Task: estimate the DFT-r2SCAN result for Y2Ag2Sn [P4/mbm, #127].
Answer: Fermi-level density of states 0.50 per eV per atom

Q: What does DFT-r2SCAN give for BaInF5 [P212121, #19]?
A: The conduction-band effective mass is 0.59 m_0.